First-principles data

crystal, symmetry, expt., functional, result
Nb2Co3Ir3, P-6m2, -, DFT (r2SCAN), mean Bader basin volume V_Bader of Nb 11.9 Å³; mean Bader basin volume V_Bader of Co 11.8 Å³; mean Bader basin volume V_Bader of Ir 17.2 Å³
Ti2O(PO4)2·2H2O, P-1, -, DFT (r2SCAN), density of states effective mass for electrons 8.5 m0; conduction-band effective DOS at 300 K 6.3e+20 cm^-3; energy of the next conduction band above the lowest one 0.01 eV; hole effective mass 3.5 m0; density of states effective mass of holes 3.6 m0; VB effective density of states at 300 K 1.7e+20 cm^-3
NdCoSi₂, Cmcm, -, DFT (r2SCAN), elastic constant C44 80.5 GPa; elastic constant C55 50.8 GPa; elastic constant C66 76.9 GPa
MgCrB₄, I4̄m2, -, DFT (r2SCAN), number of 3d electrons per chromium atom in filled states 5.1; occupied Cr 3d band center relative to the Fermi level -2.53 eV; number of 2p electrons per boron atom in filled states 2.7; occupied B 2p band center relative to the Fermi level -4.98 eV
Ca₂La₂Rh, P4/mmm, -, DFT (r2SCAN), "ε″ (interband, 3 eV) 8.1; ε″ (interband, 5 eV) 3.7"
Y₃CoAg₂, Cmmm, -, DFT (r2SCAN), V/N 22.5 Å^3/atom
LaIr, Pnma, -, DFT (r2SCAN), ΔH_f -0.72 eV/atom
Ca₄Zn₃F₁₄, P6̄2m, -, hybrid DFT (HSE06), calculated minimum direct band gap 7.60 eV; bandgap calculated with spin–orbit coupling (SOC) 7.51 eV
Sr3Mn2Cu2Sb4, P-3m1, -, r2SCAN+rVV10, Cu NQCC (absolute value) 42.3 MHz; max. NQR freq. (Cu) 21.2 MHz
Li₂TlTaS₄, I4̄2m, -, DFT (r2SCAN), electron effective mass 1.10 m0
CaCu₃Se₃, R3̄, -, DFT (r2SCAN), ΔH_f -0.75 eV/atom
CoF3, C2/m, CoF3 (phase not stated): density 3.88 g/cm³ (hexagonal crystals), r2SCAN+U+rVV10, energy above hull (E_hull) 91 meV/atom; density ρ 3.79 g/cm^3
Mg₂Ag₇Sn₂Bi, Cmmm, -, DFT (r2SCAN), resistivity–mean free path product along the worst axis 21.1 ×10⁻¹⁶ Ω m²
La₃YIn, Cmcm, -, DFT (r2SCAN), bandwidth of hyperbolic dispersion 0.00 eV; mean imaginary dielectric constant ε₂ due to interband transitions at wavelengths of 800 to 2500 nm 47
C₁₆H₁₄BrNO₄, P2₁, -, r2SCAN+rVV10 shifted to the HSE06 gap, "index of refraction for 589 nm light polarized perpendicular to the bc-plane 1.72; RI at 589 nm (along c) 1.77; n (E ∥ b, λ = 589 nm) 1.78"
Er3Fe2Ge3, Cmcm, -, DFT (r2SCAN), number of 4p electrons per germanium atom in filled states 3.2; occupied Ge 4p band center relative to the Fermi level -2.95 eV